With PBE+D3(BJ), we obtain for In3GaSe2S2 (space group Pm) a hole effective mass (harmonic mean over directions) of 0.198 m_e, a Hill-averaged shear modulus GH of 16.36 GPa, a Hill-averaged Young's modulus of 41.31 GPa, a maximum phonon frequency at Γ (simulation cell) of 299.0 cm⁻¹ and an E_mix (ref. In3GaSe4 and In3GaS4, both Pm) of 5.487 meV per atom.
Calculations on Cs3RbLi2In2Cl12 (space group R3m) with r2SCAN yield a hole effective mass (harmonic mean over directions) of 1.675 m_e and an E_mix (ref. Cs2LiInCl6 and Rb2LiInCl6, both R-3m) of 0.847 meV per atom.
Calculations on a sheet of Sb4Se3Te3 (space group P2/m) (1 layer) with r2SCAN+rVV10 (remark: doubtful) yield a hole effective mass (harmonic mean over directions) of 0.199 m_e.
Calculations on Cs3SbAsI9 (space group P3m1) with r2SCAN yield a hole effective mass (harmonic mean over directions) of 1.132 m_e and an E_mix (ref. Cs3Sb2I9 and Cs3As2I9, both P-3m1) of -1.548 meV per atom.